Computed values

[r2SCAN] Pca2₁ ZrO₂ with 6.25% Er on cation sites, compensated by vacancies on 1.56% of O sites, clamped to the polar phase's (001) plane at -2% biaxial strain, in its own lowest orientation, one quasi-random Zr30Er2O63 cell (remark: not checked against measurements): shortest edge of the pseudocubic cell = 4.985 Å, middle edge of the pseudocubic cell = 5.189 Å, longest edge of the pseudocubic cell = 5.318 Å
[HISS] MgO in Fm-3m, Au on Mg's site, net spin 1 μB at charge +2 and 2 μB at charge +1 (remark: the spin is unsure; a lower electronic state was found; such values missed their lab check): emission width at 0 K (electron capture at charge +2) = 0.87 eV
[r2SCAN] amorphous In-Ga-Zn-O (In:Ga:Zn = 1:4:1), O atom (bonded to 2 Ga and 1 Zn; 3.39 Å from the defect) at an O vacancy (charge 0; the missing O was bonded to 1 In, 2 Ga and 1 Zn; nearest metals Ga at 1.5 Å, Zn at 1.7 Å, Ga at 2.3 Å, In at 2.3 Å and Ga at 3.5 Å) (remark: not checked against measurements; a learned potential made the glass; with the core hole its sign may differ): initial-state O 1s binding-energy shift (relative to its element's mean in the defect-free film) = -0.38 eV, initial-state O 1s binding-energy shift (relative to the same atom without the defect) = -0.13 eV
[HSE06] amorphous SiO2 on amorphous InGaZnO4, O atom (bonded to 1 H at 1.01 Å, 1 Zn at 2.09 Å and 2 In at 2.14 to 2.21 Å; bonded to the added H; 2.3 Å into the amorphous InGaZnO4 from the interface) at a Ga vacancy with added 2 H (charge -1; 2.4 Å into the amorphous InGaZnO4 from the interface) in a stack (remark: one small model of the interface; includes a wider rearrangement of the stack; atoms move off their sites): intrinsic-atomic-orbital (IAO) charge of O (ground state) = -0.85 e
[r2SCAN] diamond (carbon), Ag substitutional (Ag_C), net spin 3 μB at charge 0 and 2 μB at charge -1 (remark: the spin is unsure): mass-weighted displacement ΔQ between the charge states (0/-1) = 0.91 amu^½ Å, largest displacement of an atom between the charge states (0/-1) = 0.07 Å
[LAK ΔSCF on r2SCAN geometries] amorphous In-Ga-Zn-O (In:Ga:Zn = 4:1:1), O atom (neighbours Ga at 1.83 Å (which has 4 O), In at 2.15 Å (4 O), In at 2.15 Å (5 O); 2.47 Å from the defect) at interstitial H (charge -1; as H on metal; nearest metals In at 1.9 Å, In at 2.0 Å, In at 2.7 Å, In at 2.9 Å and In at 3.5 Å) (remark: not checked against measurements; a learned potential made the glass; usually not the lowest form at this charge; without the cell's charged background, about 0.2 eV higher per unit of positive charge): core-level O 1s binding-energy shift (relative to its element's mean in the defect-free film) = -0.07 eV
[r2SCAN with semicore states] amorphous In-Ga-Zn oxide (In:Ga:Zn = 1:3:6), Ga atom (bonded to 4 O at 1.79 to 1.92 Å), defect-free, quenched sample 8 (remark: such values missed their lab check; a learned potential made the glass): quadrupole coupling C_Q of ⁷¹Ga = 17.4 MHz
[ωB97X-D3(BJ)] gas-phase insertion Ti(N(CH3)2)2Cl2 + SiF2 → Ti(N(CH3)2)2(SiClF2)Cl: Ti-Cl distance (broken bond, in the product) = 3.69 Å, Ti-Cl Mayer bond order (broken bond, in the product) = 0.05, Ti-Si distance (new bond in the product) = 2.50 Å, Ti-Si Mayer bond order (new bond in the product) = 0.90, Si-Cl distance (new bond in the product) = 2.08 Å, Si-Cl Mayer bond order (new bond in the product) = 1.08
[HSE06 ΔSCF on r2SCAN geometries] c-boron nitride, Mg-C pair (Mg_B–C_B), charge 0, atom: N with 1 C at 1.43 Å, 2 B at 1.55 Å and 1 Mg at 1.84 Å, 1.4 Å from the defect (remark: such values missed their lab check): core-level N 1s binding-energy shift (relative to the perfect crystal) = -0.09 eV
[RPBE//rev-vdW-DF2] ZrF₄ on aluminum-terminated D0₂₃-structured ZrAl₃(110) (remark: the same calculation in rev-vdW-DF2 missed its lab check): adsorption energy (negative if bound) = -1.07 eV, formation energy (against Zr(s), HF(g) and H2(g)) = -7.54 eV
[DD-PBE0 on HSE06 geometries] diamond cubic elemental silicon, In-Au pair (In_Si–Au_Si), charge 0, spin 1, about C3v symmetry, nucleus: Si with 4 Si at 2.35 to 2.36 Å, 5.72 Å from the atom with the most spin, mean of 3 alike (remark: the ground state is unsure; the isotropic part lacks core polarization): isotropic ²⁹Si hyperfine coupling a = -5.36 MHz, axial ²⁹Si hyperfine coupling b (A∥ = a + 2b) = -1.47 MHz
[TASK] a Ge vacancy near the interface of SiO2 on Si0.5Ge0.5(001) strained to Si, 6.2 Å into the Si0.5Ge0.5 from interface 2, at a site bonded to 2 Ge + 2 Si (remark: one site in one model; not converged with the cell's size; the same calculation in HSE06 missed its lab check): transition level above valence band of Si0.5Ge0.5 (0/-1) = 0.08 eV, transition level above valence band of Si0.5Ge0.5 (-1/-2) = 0.33 eV